Calculated properties

AlNiRu₂ (Fm-3m)
functional: PET-OMat-S (machine-learned potential)
bulk modulus B: 209 GPa

Ni₅Sn (P-62m)
functional: PET-OMat-S (machine-learned potential)
bulk modulus B: 175 GPa

Pt3Se2 (R32)
functional: rev-vdW-DF2
bulk modulus B: 127 GPa

Al₄NiCo₂Ru (P4/mmm)
functional: PBEsol
bulk modulus B: 192 GPa

SnNiIn2 (P3m1)
functional: PET-OMat-S (machine-learned potential)
bulk modulus B: 42 GPa

KYS2 (R-3m), on the lattice of KLaS2
functional: r2SCAN
bulk modulus B: 27 GPa

ZnPd2In (P4/mmm)
functional: GAM
bulk modulus B: 108 GPa

B₂AsBi (R3m)
functional: PBEsol
bulk modulus B: 103 GPa